Computed values

A Cl atom (in Cl5Si2; bonded to Si; one of 5 alike) of the adsorbed product of the step O-H* + Si2Cl6 → O-Si(SiCl3)Cl2* + HCl (SiCl3 = trichlorosilyl) on hydroxylated α-cristobalite SiO2(101) (single silanols, 4.9 OH/nm²) (at a coverage of 0.61/nm²) was studied in HSE06 ΔSCF on r2SCAN+rVV10 geometries (remark: not checked against measurements; the product may have lower forms), where its E_B(Cl 2p3/2) − E_B(Cl 2p3/2, Cl bonded to Si in Si2Cl6 gas) equals -0.42 eV.
An O atom (bonded to 2 In, 1 Ga and 1 Zn at 1.88 to 2.19 Å) in amorphous InGaZnO4 (defect-free, quenched sample 2) was studied in r2SCAN with semicore states (remark: such values missed their lab check; a learned potential made the glass), where its ¹⁷O quadrupolar coupling constant C_Q equals 2.47 MHz.
Within ωB97X-D3(BJ), gaseous B(NH2)2⁻ (singlet, anion of: diamidoboron) is found to have a zero-point vibrational energy of 1.432 eV, a harmonic wavenumber of the lowest-frequency vibration of 99 1/cm and a max. harmonic vib. freq. of 3745 1/cm.
a free-standing (001) slab of polar orthorhombic (Pca21) HfO2 with 2 cation layers (polar axis ∥ c, 1 × (F⁻ added at the P+ face, O → F at the P− face)/26 Å², faces defined by as-cut P) was studied in PBEsol on r2SCAN+rVV10 geometries (remark: not checked against measurements; the film left that phase as it relaxed, and what it became depends on the search), where its surface excess energy per unit area, averaged over the top and bottom surfaces and referenced to the crystal and free HF and H2O at 0 K equals 0.864 J/m^2, its E_form referenced to monoclinic P21/c bulk and free molecular HF and H2O at 0 K equals 766.6 meV per cation and its E_vac at the face with positive polarisation charge referenced to E_vac at the face with negative polarisation charge equals 0.93 eV.
Pt2Si [I4/mmm] (0.2 at% Si above stoichiometry) was studied in PBEsol + transition-state theory with r2SCAN vibrations (remark: the same calculation in r2SCAN missed its lab check on diffusion in compounds; a lower path may exist), where its E_a of Pt net-transport diffusivity (not tracer) at 300 °C, ∥ c equals 1.17 eV, its log10 of the mass-transport (non-tracer) diffusion coefficient of Pt along the c axis in cm²/s at 100 °C equals -21.3, its log10 of the mass-transport (non-tracer) diffusion coefficient of Pt along the c axis in cm²/s at 300 °C equals -15.8 and its log10 of the mass-transport (non-tracer) diffusion coefficient of Pt along the c axis in cm²/s at 400 °C equals -14.3.
Within r2SCAN+rVV10, the reaction CHO2* → H* + CO2 at a full inhibitor layer of HCOOH (bound by HCOOH → CHO2* + ½ H2; 7.6 per nm²) on bare ruthenium(0001) (A = 1.57 nm² per cell) (remark: this method missed its lab check on layers' densities and losses; a higher saddle may lie on the way) is found to have an energy barrier of 0.95 eV.
CH2 adsorbed on Si-terminated CoSi2(111) precovered with 16.1 Si per nm² (1.12 nm² cell) was studied in r2SCAN+rVV10//rev-vdW-DF2 (remark: the same calculation in rev-vdW-DF2 missed its lab check on clean surfaces), where its formation energy relative to CH4(g) and H2(g) equals 1.42 eV and its adsorption energy penalty vs. the clean surface (positive = weaker binding) equals 0.67 eV.
The reaction [C2H5S]* + MoCl5 → Cl* + [C2H5S]MoCl4 at a full inhibitor layer of ethanethiol (bound by EtSH → C2H5S* + ½ H2; 5.9 per nm²) on bare molybdenum(110) (A = 1.54 nm² per cell) was studied in r2SCAN+rVV10 (remark: not checked against measurements), where its ΔE_rxn (separated reactants → separated products) equals -0.04 eV.
Within HSE06 hybrid DFT, As on Si's site next to a vacancy of Si in diamond cubic Si [Fd-3m] (charge 0, spin 1/2, about Cs symmetry, nucleus: Si with 3 Si at 2.34 Å, with the most spin) (remark: the isotropic part lacks core polarization) is found to have a ²⁹Si A-tensor principal component of least magnitude of -256 MHz, a median-magnitude eigenvalue of A(²⁹Si) of -257 MHz and a silicon-29 hyperfine interaction along the principal axis of strongest coupling of -428 MHz.
the gas-phase dissociative electron attachment e⁻ + AlCl(OSiMe3) → AlCl⁻ + OSiMe3 was studied in ωB97M-V//ωB97X-D3(BJ) (remark: not checked against measurements), where its thermodynamic threshold energy at 0 K equals 3.46 eV.